* Pca2_1 Hf0.5Zr0.5O2(111) ferroelectric capacitor with Ir(111) electrodes under short-circuit boundary conditions, idealized single-domain stack with sharp interfaces, ordered alloy film of 8 cation planes, its in-plane lattice imposed on cubic close-packed Ir, polarization taken as the change from cubic fluorite: TASK on r2SCAN+rVV10 geometries (remark: the same calculation in HSE06 missed its lab check) n-type Schottky barrier with polarisation pointing away from the interface 2.58 eV, φ_Bn at the interface where P points from the film into the electrode 2.72 eV, E_F − E_V at the interface that the polarisation points away from 2.73 eV, p-type SBH (polarization into the interface) 2.59 eV
* (0001)-oriented wurtzite Ga0.67Sc0.33N between short-circuited niobium-terminated NbN(111) electrodes, ferroelectric: 8 cation layers, single domain, ordering: zigzag minority-cation chains, electrodes: rock-salt NbN strained to the ferroelectric, interfaces: abrupt: r2SCAN+rVV10 (remark: the same calculation in HSE06 missed its lab check; the electrode is strained by up to 6.2%) n-type Schottky barrier with polarisation pointing away from the interface 1.16 eV, φ_Bn at the interface where P points from the film into the electrode 1.02 eV, E_F − E_V at the interface that the polarisation points away from 2.34 eV, p-type SBH (polarization into the interface) 2.47 eV
* WZ Al0.86Sc0.14N(0001) between (0001)-oriented ruthenium plates with no voltage across them, film thickness 8 cation layers, ordered zigzag chains of the minor cation, hcp Ru constrained to the film's in-plane lattice, abrupt junctions, one domain: TASK on r2SCAN+rVV10 geometries (remark: the same calculation in HSE06 missed its lab check) n-type Schottky barrier with polarisation pointing away from the interface 2.28 eV, φ_Bn at the interface where P points from the film into the electrode 2.63 eV, E_F − E_V at the interface that the polarisation points away from 2.26 eV, p-type SBH (polarization into the interface) 1.91 eV
* shorted FeCAP made of (001)-oriented Pca21 ZrO2 and (111)-oriented, vanadium-terminated VN electrodes, d = 8 cation planes, B1-phase VN strained to be commensurate with the film, one domain, abrupt junctions, P referred to the cubic fluorite parent phase: LDA on r2SCAN+rVV10 geometries (remark: the same calculation in HSE06 missed its lab check; the electrode is strained by up to 5.0%) n-type Schottky barrier with polarisation pointing away from the interface 0.95 eV, φ_Bn at the interface where P points from the film into the electrode 1.15 eV, E_F − E_V at the interface that the polarisation points away from 2.87 eV, p-type SBH (polarization into the interface) 2.67 eV
* short-circuited metal-insulator-metal stack (metal: Pt(111), insulator: wurtzite GaN(0001)), idealized single-domain stack with sharp interfaces, film of 8 cation planes, its in-plane lattice imposed on cubic close-packed Pt: PBEsol in Quantum ESPRESSO on r2SCAN+rVV10 geometries (remark: the same calculation in HSE06 missed its lab check; in GaN, electron barriers came out too high and hole barriers too low) n-type Schottky barrier with polarisation pointing away from the interface 1.15 eV, φ_Bn at the interface where P points from the film into the electrode 1.22 eV, E_F − E_V at the interface that the polarisation points away from 0.78 eV, p-type SBH (polarization into the interface) 0.71 eV
* (0001)-oriented wurtzite Al0.67Sc0.33N between short-circuited titanium-terminated TiN(111) electrodes, 8 cation planes thick, ordered alloy with zigzag chains of the rarer cation, rock-salt TiN strained to fit the film, single domain, with 1/3 N added for each outermost cation at its top interface, polarized away from the top interface: LDA on r2SCAN+rVV10 geometries (remark: the same calculation in HSE06 missed its lab check; the electrode is strained by up to 5.6%; an interface reacted; carriers spilled into the film in r2SCAN+rVV10, so barriers and fields reflect a pinned band edge, not the interface) n-type Schottky barrier with polarisation pointing away from the interface -0.44 eV, φ_Bn at the interface where P points from the film into the electrode 1.52 eV, E_F − E_V at the interface that the polarisation points away from 3.36 eV, p-type SBH (polarization into the interface) 1.41 eV
* a shorted capacitor of tetragonal (P4mm) BaTiO3 (001) between Pd(001) electrodes, 16 cation planes thick, ending in TiO2 below and BaO above, fcc Pd strained to fit the film, abrupt single-domain model, polarized toward the top interface, reached by spontaneous reversal from the opposite polarity: PBEsol on r2SCAN+rVV10 geometries (remark: the same calculation in HSE06 missed its lab check) n-type Schottky barrier with polarisation pointing away from the interface 0.43 eV, φ_Bn at the interface where P points from the film into the electrode 0.58 eV, E_F − E_V at the interface that the polarisation points away from 1.40 eV, p-type SBH (polarization into the interface) 1.24 eV
* WZ GaN(0001) between (0001)-oriented hafnium plates with no voltage across them, 8 cation planes thick, hcp Hf strained to fit the film, single domain: LDA on r2SCAN+rVV10 geometries (remark: the same calculation in HSE06 missed its lab check; an interface reacted; in GaN, electron barriers came out too high and hole barriers too low) n-type Schottky barrier with polarisation pointing away from the interface 0.33 eV, φ_Bn at the interface where P points from the film into the electrode 1.46 eV, E_F − E_V at the interface that the polarisation points away from 1.61 eV, p-type SBH (polarization into the interface) 0.48 eV
* short-circuited capacitor of tetragonal P4mm BaTiO3(001) with TiN(001) electrodes, 16 cation planes thick, ending in TiO2 below and BaO above, rock-salt TiN strained to fit the film, abrupt single-domain model, polarized away from the top interface: LDA on r2SCAN+rVV10 geometries (remark: the same calculation in HSE06 missed its lab check; the electrode is strained by up to 6.1%; carriers spilled into the film in r2SCAN+rVV10, so barriers and fields reflect a pinned band edge, not the interface; rough, as the potential in the film isn't linear) n-type Schottky barrier with polarisation pointing away from the interface -0.53 eV, φ_Bn at the interface where P points from the film into the electrode -0.09 eV, E_F − E_V at the interface that the polarisation points away from 2.31 eV, p-type SBH (polarization into the interface) 1.87 eV
* tetragonal (P4mm) PbTiO3(001) sandwiched between short-circuited Rh(001) electrodes, 17 cation planes thick, ending in PbO, fcc Rh strained to fit the film, abrupt single-domain model: TASK on r2SCAN+rVV10 geometries (remark: the same calculation in HSE06 missed its lab check) n-type Schottky barrier with polarisation pointing away from the interface 1.25 eV, φ_Bn at the interface where P points from the film into the electrode 0.92 eV, E_F − E_V at the interface that the polarisation points away from 1.31 eV, p-type SBH (polarization into the interface) 1.64 eV
* short-circuited Ru(0001)/Hf0.5Zr0.5O2(111)/Ru(0001) capacitor with a polar Pca2_1 film, 6 cation planes thick, ordered alloy, hcp Ru strained to fit the film, abrupt single-domain model, polarization counted from cubic fluorite, with 1/4 O removed for each outermost cation at its top interface, polarized away from the top interface: HSE06 band edges on the r2SCAN+rVV10 line-up (remark: this method missed its lab check) n-type Schottky barrier with polarisation pointing away from the interface 2.10 eV, φ_Bn at the interface where P points from the film into the electrode 2.46 eV, E_F − E_V at the interface that the polarisation points away from 3.64 eV, p-type SBH (polarization into the interface) 3.28 eV
* (0001)-oriented wurtzite AlN between short-circuited oxygen-terminated IrO2(101) electrodes, 8 cation layers, rutile IrO2 strained to match the film, single-domain state: spin-polarized r2SCAN+rVV10 on geometries relaxed without spin (remark: the same calculation in HSE06 missed its lab check; an electrode reconstructed; an interface reacted) n-type Schottky barrier with polarisation pointing away from the interface 3.45 eV, φ_Bn at the interface where P points from the film into the electrode 3.03 eV, E_F − E_V at the interface that the polarisation points away from 1.46 eV, p-type SBH (polarization into the interface) 1.88 eV
* short-circuited metal-insulator-metal stack (metal: Ir(111), insulator: wurtzite Al0.67Sc0.33N(0001)), single-domain ordered-alloy slab with 8 cation planes, minority cations forming zigzag chains, fcc iridium strained to fit the slab, atomically abrupt interfaces: self-consistent HSE06 on r2SCAN+rVV10 geometries (remark: the same calculation in HSE06 missed its lab check; a hybrid is unreliable in the metal) n-type Schottky barrier with polarisation pointing away from the interface 2.17 eV, φ_Bn at the interface where P points from the film into the electrode 2.55 eV, E_F − E_V at the interface that the polarisation points away from 2.06 eV, p-type SBH (polarization into the interface) 1.69 eV
* short-circuited Pd(111)/HfO2(001)/Pd(111) capacitor with a polar Pca2_1 film, sharp-interface monodomain model, 8 cation planes, fcc Pd strained to the film's in-plane cell, cubic fluorite reference for P: TASK on r2SCAN+rVV10 geometries (remark: the same calculation in HSE06 missed its lab check; the electrode is strained by up to 5.3%; an electrode reconstructed) n-type Schottky barrier with polarisation pointing away from the interface 3.38 eV, φ_Bn at the interface where P points from the film into the electrode 3.84 eV, E_F − E_V at the interface that the polarisation points away from 2.49 eV, p-type SBH (polarization into the interface) 2.04 eV
* tetragonal (P4mm) KNbO3(001) sandwiched between short-circuited Pt(001) electrodes, 17 cation planes thick, ending in KO, fcc Pt strained to fit the film, abrupt single-domain model: PBEsol with a finer k-mesh on r2SCAN+rVV10 geometries (remark: the same calculation in HSE06 missed its lab check; a band edge may be pinned at the Fermi level) n-type Schottky barrier with polarisation pointing away from the interface 0.96 eV, φ_Bn at the interface where P points from the film into the electrode 0.20 eV, E_F − E_V at the interface that the polarisation points away from 0.58 eV, p-type SBH (polarization into the interface) 1.35 eV
* tetragonal (P4mm) BaTiO3(001) sandwiched between short-circuited Al(001) electrodes, 16 cation planes thick, ending in TiO2 below and BaO above, fcc Al strained to fit the film, abrupt single-domain model, polarized away from the top interface: RPBE on r2SCAN+rVV10 geometries (remark: the same calculation in HSE06 missed its lab check; an electrode reconstructed; carriers spilled into the film in r2SCAN+rVV10, so barriers and fields reflect a pinned band edge, not the interface) n-type Schottky barrier with polarisation pointing away from the interface -0.42 eV, φ_Bn at the interface where P points from the film into the electrode -0.14 eV, E_F − E_V at the interface that the polarisation points away from 2.32 eV, p-type SBH (polarization into the interface) 2.03 eV
* zero-bias (short-circuit) FE-ZrO2(001) (Pca2_1) capacitor with two SrO-terminated SrVO3(001) contacts, 8 cation planes thick, cubic perovskite SrVO3 strained to fit the film, abrupt single-domain model, polarization counted from cubic fluorite: HSE06 band edges on the r2SCAN+rVV10 line-up (remark: this method missed its lab check; the electrode is strained by up to 6.3%; sensitive to spin) n-type Schottky barrier with polarisation pointing away from the interface 1.98 eV, φ_Bn at the interface where P points from the film into the electrode 2.19 eV, E_F − E_V at the interface that the polarisation points away from 3.56 eV, p-type SBH (polarization into the interface) 3.35 eV
* (0001)-oriented wurtzite ZnO between short-circuited tantalum-terminated TaN(111) electrodes, monodomain film 8 cation layers thick, rock-salt-type TaN strained into registry with it: PBEsol with a finer k-mesh on r2SCAN+rVV10 geometries (remark: the same calculation in HSE06 missed its lab check; an interface reacted; sensitive to the k-mesh; carriers spilled into the film in r2SCAN+rVV10, so barriers and fields reflect a pinned band edge, not the interface) n-type Schottky barrier with polarisation pointing away from the interface -0.50 eV, φ_Bn at the interface where P points from the film into the electrode -0.45 eV, E_F − E_V at the interface that the polarisation points away from 1.21 eV, p-type SBH (polarization into the interface) 1.16 eV
* WZ AlN(0001) between B-terminated TiB2(0001) plates with no voltage across them, t_FE = 8 cation layers, TiB2 (AlB2 type) strained to match the FE, single domain, abrupt metal/FE interfaces: PBEsol on r2SCAN+rVV10 geometries (remark: the same calculation in HSE06 missed its lab check) n-type Schottky barrier with polarisation pointing away from the interface 1.62 eV, φ_Bn at the interface where P points from the film into the electrode 2.81 eV, E_F − E_V at the interface that the polarisation points away from 2.63 eV, p-type SBH (polarization into the interface) 1.44 eV
* a shorted capacitor of polar (Pca21) ZrO2 (111) between Si-ended NiSi2(111) electrodes, 6 cation planes thick, fluorite-type NiSi2 strained to fit the film, abrupt single-domain model, polarization counted from cubic fluorite: r2SCAN+rVV10 (remark: the same calculation in HSE06 missed its lab check; the electrode is strained by up to 5.6%) n-type Schottky barrier with polarisation pointing away from the interface 0.86 eV, φ_Bn at the interface where P points from the film into the electrode 1.26 eV, E_F − E_V at the interface that the polarisation points away from 3.55 eV, p-type SBH (polarization into the interface) 3.14 eV
* a shorted capacitor of wurtzite Al0.67Sc0.33N (0001) between RuO2-ended SrRuO3(001) electrodes, 8 cation planes thick, ordered alloy with zigzag chains of the rarer cation, cubic perovskite SrRuO3 strained to fit the film, single domain: PBEsol with a finer k-mesh on r2SCAN+rVV10 geometries (remark: the same calculation in HSE06 missed its lab check; the electrode is strained by up to 6.2%; an electrode reconstructed; an interface reacted; a band edge is near the Fermi level in r2SCAN+rVV10, so carriers may spill into the film) n-type Schottky barrier with polarisation pointing away from the interface 2.29 eV, φ_Bn at the interface where P points from the film into the electrode 1.06 eV, E_F − E_V at the interface that the polarisation points away from 0.06 eV, p-type SBH (polarization into the interface) 1.29 eV
* short-circuited metal-insulator-metal stack (metal: Cr(111), insulator: wurtzite Al0.75Sc0.25N(0001)), abrupt-interface single-domain slab with 8 cation planes, minority cations forming ordered zigzag chains, film lattice imposed in plane on bcc Cr: PBEsol with a finer k-mesh on r2SCAN+rVV10 geometries (remark: the same calculation in HSE06 missed its lab check; the electrode is strained by up to 7.1%; an electrode reconstructed; sensitive to spin) n-type Schottky barrier with polarisation pointing away from the interface 1.37 eV, φ_Bn at the interface where P points from the film into the electrode 1.43 eV, E_F − E_V at the interface that the polarisation points away from 2.12 eV, p-type SBH (polarization into the interface) 2.07 eV
* short-circuited W(110)/Hf0.5Zr0.5O2(001)/W(110) capacitor with a polar Pca2_1 film, 8 cation planes thick, ordered alloy, bcc W strained to fit the film, abrupt single-domain model, polarization counted from cubic fluorite, with 1 O removed for each outermost cation at its top interface, polarized away from the top interface: HSE06 band edges on the r2SCAN+rVV10 line-up (remark: this method missed its lab check) n-type Schottky barrier with polarisation pointing away from the interface 1.94 eV, φ_Bn at the interface where P points from the film into the electrode 2.35 eV, E_F − E_V at the interface that the polarisation points away from 3.84 eV, p-type SBH (polarization into the interface) 3.43 eV
* a shorted capacitor of wurtzite Al0.67Sc0.33N (0001) between Al(111) electrodes, 10 cation planes thick, ordered alloy with zigzag chains of the rarer cation, fcc Al strained to fit the film, abrupt single-domain model: LDA on r2SCAN+rVV10 geometries (remark: the same calculation in HSE06 missed its lab check; an electrode reconstructed) n-type Schottky barrier with polarisation pointing away from the interface 0.67 eV, φ_Bn at the interface where P points from the film into the electrode 0.79 eV, E_F − E_V at the interface that the polarisation points away from 2.14 eV, p-type SBH (polarization into the interface) 2.02 eV
* a shorted capacitor of tetragonal (P4mm) PbZr0.5Ti0.5O3 (001) between NbO2-ended SrNbO3(001) electrodes, 17 cation planes thick, ending in PbO, ordered alloy, cubic perovskite SrNbO3 strained to fit the film, abrupt single-domain model: PBEsol with a finer k-mesh on r2SCAN+rVV10 geometries (remark: the same calculation in HSE06 missed its lab check; sensitive to spin; carriers spilled into the film in r2SCAN+rVV10, so barriers and fields reflect a pinned band edge, not the interface) n-type Schottky barrier with polarisation pointing away from the interface 0.18 eV, φ_Bn at the interface where P points from the film into the electrode -0.32 eV, E_F − E_V at the interface that the polarisation points away from 2.23 eV, p-type SBH (polarization into the interface) 2.72 eV
* a shorted capacitor of wurtzite Al0.67Sc0.33N (0001) between Si-ended NiSi2(111) electrodes, 8 cation planes thick, ordered alloy with zigzag chains of the rarer cation, fluorite-type NiSi2 strained to fit the film, abrupt single-domain model: LDA on r2SCAN+rVV10 geometries (remark: the same calculation in HSE06 missed its lab check) n-type Schottky barrier with polarisation pointing away from the interface 0.88 eV, φ_Bn at the interface where P points from the film into the electrode 0.96 eV, E_F − E_V at the interface that the polarisation points away from 1.88 eV, p-type SBH (polarization into the interface) 1.80 eV
* a shorted capacitor of polar (Pca21) Hf0.5Zr0.5O2 (001) between Ag(111) electrodes, 8 cation planes thick, ordered alloy, fcc Ag strained to fit the film, abrupt single-domain model, polarization counted from cubic fluorite: TASK on r2SCAN+rVV10 geometries (remark: the same calculation in HSE06 missed its lab check) n-type Schottky barrier with polarisation pointing away from the interface 2.12 eV, φ_Bn at the interface where P points from the film into the electrode 2.39 eV, E_F − E_V at the interface that the polarisation points away from 3.23 eV, p-type SBH (polarization into the interface) 2.95 eV
* (0001)-oriented wurtzite GaN between short-circuited titanium-terminated TiC(111) electrodes, sharp-interface monodomain model, 8 cation planes, TiC (NaCl prototype, Fm-3m) strained to the film's in-plane cell: PBEsol on r2SCAN+rVV10 geometries (remark: the same calculation in HSE06 missed its lab check; a band edge is near the Fermi level in r2SCAN+rVV10, so carriers may spill into the film; in GaN, electron barriers came out too high and hole barriers too low) n-type Schottky barrier with polarisation pointing away from the interface -0.09 eV, φ_Bn at the interface where P points from the film into the electrode 0.70 eV, E_F − E_V at the interface that the polarisation points away from 2.00 eV, p-type SBH (polarization into the interface) 1.20 eV
* a shorted capacitor of wurtzite Al0.67Sc0.33N (0001) between Pd(111) electrodes, 8 cation planes thick, ordered alloy with zigzag chains of the rarer cation, fcc Pd strained to fit the film, abrupt single-domain model: PBEsol on r2SCAN+rVV10 geometries (remark: the same calculation in HSE06 missed its lab check) n-type Schottky barrier with polarisation pointing away from the interface 1.71 eV, φ_Bn at the interface where P points from the film into the electrode 1.47 eV, E_F − E_V at the interface that the polarisation points away from 1.03 eV, p-type SBH (polarization into the interface) 1.27 eV
* shorted FeCAP made of (001)-oriented Pca21 Hf0.5Zr0.5O2 and (111)-oriented, hafnium-terminated HfN electrodes, ordered alloy, 8 cation layers thick, HfN (NaCl structure) strained to the film's in-plane lattice, single-domain state, abrupt interfaces, polarization zero at cubic fluorite: LDA on r2SCAN+rVV10 geometries (remark: the same calculation in HSE06 missed its lab check; the electrode is strained by up to 5.3%; the film became distorted at an interface) n-type Schottky barrier with polarisation pointing away from the interface 0.69 eV, φ_Bn at the interface where P points from the film into the electrode 0.43 eV, E_F − E_V at the interface that the polarisation points away from 3.28 eV, p-type SBH (polarization into the interface) 3.54 eV
* polar orthorhombic Hf0.5Zr0.5O2(001) thin film (space group Pca2_1) with silicon-terminated CoSi2(001) top and bottom electrodes shorted together, t = 16 cation layers, ordered alloy, fluorite CoSi2 strain-matched to the film, abrupt monodomain model, P = 0 for cubic fluorite: TASK on r2SCAN+rVV10 geometries (remark: the same calculation in HSE06 missed its lab check; the electrode is strained by up to 5.1%) n-type Schottky barrier with polarisation pointing away from the interface 1.88 eV, φ_Bn at the interface where P points from the film into the electrode 1.88 eV, E_F − E_V at the interface that the polarisation points away from 3.44 eV, p-type SBH (polarization into the interface) 3.43 eV
* short-circuited W(110)/ZrO2(001)/W(110) capacitor with a polar Pca2_1 film, 6-cation-plane slab, tungsten in the bcc structure strained in plane to fit the ferroelectric, abrupt interfaces, no domain walls, polarization taken relative to the cubic CaF2-type phase: TASK on r2SCAN+rVV10 geometries (remark: the same calculation in HSE06 missed its lab check; the film is so thin that its interfaces distort its middle) n-type Schottky barrier with polarisation pointing away from the interface 1.88 eV, φ_Bn at the interface where P points from the film into the electrode 2.07 eV, E_F − E_V at the interface that the polarisation points away from 3.28 eV, p-type SBH (polarization into the interface) 3.09 eV